DFT results

Compound & Theory & Log10 of the direct electron Auger coefficient Cn [cm⁶/s] & Log10 of the direct hole Auger coefficient Cp [cm⁶/s] & Height of the lowest X or L valley [eV] \\
\hline
In₄As₃P as modeled & VASP (mBJ) & -28.84 & -28.20 & 0.935 \\